DFT results

Calculations on Sr<sub>2</sub>TiSnO<sub>6</sub> (Pmm2) (on the lattice of Ba2TiSnO6) with GGA-PBEsol yield a calculated band gap of 2.1 eV. With GGA-PBE, we obtain for HfWTi<sub>2</sub>C<sub>4</sub> (C2/m) (+5.4% shear strain between [100] and [010]) a mean distance to the nearest neighbour of 2.143 Å, a shortest distance from W to its first shell of neighbours of 2.155 Å and a longest distance from W to its first shell of neighbours of 2.248 Å. Calculations on PtFeCoNi (Pmm2) (on the lattice of MnFeCoNi) with GGA-PBEsol yield a density of states within about 0.2 eV of the Fermi level of 1.246 states/eV per atom, a mean Fermi velocity of 2.666 10⁵ m/s, a spin polarisation near the Fermi level of -22.23 %, a largest spin moment on one atom of 2.304 μB, a Drude plasma energy (mean over directions) of 6.180 eV and a resistivity times mean free path, ρλ (mean over directions) of 5.540 10⁻¹⁶ Ω m². With GGA-PBEsol, we obtain for lithium zinc phosphide (LiZnP) (F-43m) (+1% biaxial strain in the (001) plane) a static dielectric constant of 16. In the lab, unstrained LiZnP (zincblende, F-43m) shows a static permittivity of 9.6. With MACE-MPA-0+D3(BJ) (machine-learned potential), we obtain for Sr<sub>2</sub>HfSnO<sub>6</sub> (P4/mmm) (at 10 GPa) a volume of 13 Å³ per atom. With SevenNet-0 (machine-learned potential), we obtain for Hf<sub>2</sub>ZrCN<sub>2</sub> (C2) a bulk modulus of 239 GPa. With HSE, we obtain for ScIn<sub>2</sub>YN<sub>4</sub> (P3m1) (+3% biaxial strain in the (11-20) plane, other dimensions held) a calculated smallest direct gap of 1.559 eV. With GGA-PBE, we obtain for PtCu<sub>2</sub> (P-3m1) (+1.5% biaxial strain in the (0001) plane) a lowest optical phonon at the zone centre (negative if imaginary) of 79.83 cm⁻¹.